Simulation summary

| Compound | Space group | Case | Theory | Remark | Result |
|---|---|---|---|---|---|
| (10-11) rhombohedral Rb₂HfCl₆ surface | R-3 | t_film = 11.6 Å | PBEsol | - | ionization energy 6.91 eV |
| orthorhombic ordered CdS₀.₂₅Te₀.₇₅ | Pmm2 | Br(S), 1 of 4 replaced | r²SCAN | - | lattice constant a 4.593 Å; lattice constant b 9.120 Å; lattice constant c 6.368 Å; mean distance from the doped site to its 4 nearest neighbours 2.949 Å; change in volume per atom 2.595 % |
| tetragonal FeNi₉Zn₂ | P4/mmm | neutral Fe(Zn), 48-atom supercell, elemental reference states | PBEsol | - | formation energy 0.02 eV |
| Rh2NiAl4 | R-3m | (0001) surface, 6.7 Å film | HSE06 | doubtful: it includes the strain energy of another functional's geometry | surface energy 1.67 J/m² |
| ZrTaS2Te2 | P3m1 | V substituting for Ta, 1 in 4 | HISS | - | net spin moment of the cell 3.199 μB; largest spin moment on one atom 2.522 μB |
| B2 TiRu | Pm-3m | (110) surface, 6.5 Å film | r²SCAN | - | work function 4.63 eV |
| (110) tetragonal Pt₃Au surface | P4/mmm | t_film = 7.9 Å | PBEsol | - | surface energy 1.95 J/m² |
| monoclinic PdV₂S₂Se₄ | C2/m | sheet, 1-layer | HSE06 | - | density of states within about 0.2 eV of the Fermi level 0.151 states/eV per atom |
| monoclinic AcMnOTe₂ | C2/m | neutral Hᵢ, 30 atoms per supercell | r²SCAN | not the ground state | density of states within about 0.4 eV of the Fermi level 0.246 states/eV per atom; spin polarisation near the Fermi level 73.99 %; net spin moment of the cell 23.78 μB; largest spin moment on one atom 4.199 μB |
| orthorhombic Sr₂Pt₄Ga₃Bi | C222 | neutral v(Ga) (4-fold site), 30 atoms per supercell | r²SCAN | - | mean outward shift of the defect site's first shell of neighbours 0.269 Å; largest shift of a host atom 0.281 Å |
| (10-10) ReB2-type RuB₂ surface | P6₃/mmc | t_film = 5.0 Å | LDA | - | work function 5.27 eV |
| (100) tetragonal Na₃CrO₄ surface | I-42m | t_film = 12.5 Å | PBEsol+DMFT | doubtful: the result may have an error that comes from the set-up or the analysis | mass enhancement of the quasiparticles 4.496 |
| tetragonal CaFePN | P4/nmm | - | MACE-MPA-0 (machine-learned potential) | - | elastic constant C44 80.60 GPa; Poisson's ratio (Hill average) 0.273; longitudinal speed of sound in a polycrystal 7.639 km/s; transverse speed of sound in a polycrystal 4.271 km/s; elastic Debye temperature 599.8 K |
| (001) monoclinic RhPt₈Al₂ surface | C2/m | t_film = 11.8 Å | r²SCAN | - | mean distance to the nearest neighbour 2.604 Å; distance between the film's outermost nuclei 11.05 Å; shortest distance between two atoms 2.501 Å |
| monoclinic Ga₂AlAsSb₂ | Pm | Sn(Ga) (site 3 of 4), 1 of 8 replaced | optB88-vdW | doubtful: it includes the strain energy of another functional's geometry | substitution energy 0.77 eV |
| (110) monoclinic Ca₂Ti₃O₈ surface | C2/m | t_film = 10.4 Å | PBEsol | - | calculated band gap 2.95 eV |
| (001) tetragonal CaMg₄Au₂ surface | P4₂/mnm | t_film = 8.9 Å | PBEsol | - | density of states within about 0.2 eV of the Fermi level 0.358 states/eV per atom |
| orthorhombic ordered Cs₀.₅Rb₀.₅C | Pnma | neutral v(C), 32-atom supercell, elemental reference states | MACE-MPA-0+D3(BJ) (machine-learned potential) | - | formation energy 3.00 eV |
| orthorhombic Cu₂CdGeTe₄ | Fmm2 | - | r²SCAN | - | calculated band gap 0.17 eV |
| In4GaAs2Sb3 | I-4m2 | - | TPSSh | - | calculated gap between filled and empty levels 0.086 eV |
| AgBSe₂ | - | sheet | HSE06 | - | electron affinity 3.90 eV |
| K2CdN12 | C2/m | neutral N vacancy (site 4 of 6), 45-atom cell | TASK | - | net spin moment of the cell 1 μB; largest spin moment on one atom 0.325 μB |
| orthorhombic MgSiO₃ perovskite | - | As(O) (4-fold site), 1 of 24 replaced | DD-PBE0 | - | calculated gap between filled and empty levels 3.275 eV; net spin moment of the cell 1 μB; largest spin moment on one atom 0.399 μB |
| (010) orthorhombic TiNi₂CuAl₂ surface | Amm2 | t_film = 8.5 Å | PBEsol | - | density of states within about 0.2 eV of the Fermi level 0.676 states/eV per atom |